Within RPA, on RPBE's structures, the (010) surface of NbMo (space group Cmmm) (sites: 1) is found to have a nitrogen adsorption energy in the random phase approximation of -1.79 eV.
A (010) slab of orthorhombic NbW (space group Cmmm) (sites: 1) was studied in RPA, on RPBE's structures, where its nitrogen adsorption energy in the random phase approximation equals -2.10 eV.
The (10-10) surface of gamma-MoC (space group P-6m2) (sites: 1) was studied in RPA, on RPBE's structures, where its nitrogen adsorption energy in the random phase approximation equals -1.37 eV, its oxygen adsorption energy in the random phase approximation equals -1.07 eV and its RPA adsorption energy of N relative to that of O equals -0.30 eV.